Computed values

DFT-PBEsol gives platinum incorporated on the gold sublattice in Heusler InAu2Zr (1 of 16 replaced) an average DOS within approximately ±0.4 eV of the Fermi level of 0.324 states/eV per atom.

AM05 predicts that the (11-20) surface of HfZr3Sb2P2 (P3m1) (5.7 Å film) has a work function φ of 3.8 eV.

DFT-r2SCAN predicts that neutral antisite niobium on the titanium sublattice (next to 6 Nb and 8 Ti) in tetragonal NbTi (I4/mmm, tetragonal) (32-site supercell) has a largest displacement magnitude among host-lattice atoms of 0.084 angstrom.

r2SCAN+rVV10 gives tetragonal Y4Ge2N (I4/mmm, tetragonal) a volume per atom of 23 Å^3/atom.

r2SCAN+SOC predicts that the (11-20) surface of Au2Sb (P63/mmc) (6.2 Å film) has a calculated band-gap energy of 0.0 eV.

DFT-HSE06 gives FePd2Se2 (Ibam) a net spin moment of 0.5 μB/atom.

DFT-PBEsol gives neutral antisite strontium on the calcium sublattice (3-fold site) in triclinic Zn2Ca3Sr2 (P-1, triclinic) (35-site supercell) an average DOS within approximately ±0.4 eV of the Fermi level of 1.200 states/eV per atom.

HISS gives the (100) surface of RhCu5 (Cmmm) (7.3 Å film) (remark: doubtful) an average DOS within approximately ±0.2 eV of the Fermi level of 0.224 states/eV per atom.

r2SCAN+SOC gives the (010) surface of orthorhombic MoW3Nb (Fmm2, orthorhombic) (d_slab = 4.5 Å) a work function φ of 4.6 eV.

DFT-r2SCAN gives monoclinic Pd3Cu2AuPt2 (C2/m, monoclinic) an average nearest-neighbor distance around Cu (CN = 12) of 2.746 angstrom and an average nearest-neighbor distance around Pd (CN = 12) of 2.746 angstrom.

DFT-PBEsol gives orthorhombic Zn4Au2EuSrGe2 (Amm2, orthorhombic) a bulk modulus K of 79 GPa.

DFT-PBEsol predicts that lanthanum incorporated on the barium sublattice in cubic YBaB12 (Fm-3m, cubic) (1 of 4 replaced) has an average DOS within approximately ±0.4 eV of the Fermi level of 0.095 states/eV per atom.